Simulation summary

crystal & symmetry & theory & E$_{form}$ [eV atom⁻¹] \\
\hline
CeCrPO & P4/nmm, No. 129 & DFT-r2SCAN & -2.09 \\
Tl$_2$LaTbSe$_4$ (thallium lanthanum terbium selenide) & P2/m, No. 10 & r²SCAN+rVV10 & -1.62 \\
Fr$_2$SrNb$_2$O$_7$ (francium strontium niobium oxide) & C2/m, No. 12 & DFT-r2SCAN & -2.80 \\
NaAgCu2F8 & I-4 & DFT-r2SCAN & -1.77 \\
LaSiP$_3$ & Pna2$_1$, No. 33 & DFT-r2SCAN & -0.87 \\
intermetallic SrZn$_2$Al & Cmcm, No. 63 & DFT-r2SCAN & -0.23 \\
C$_{18}$H$_{14}$Cl$_2$N$_2$Zn & P-1, No. 2 & r²SCAN+rVV10 & -0.12 \\
BaPdZrSe$_3$ (barium palladium zirconium selenide) & P2$_1$/m, No. 11 & r²SCAN+rVV10 & -1.62 \\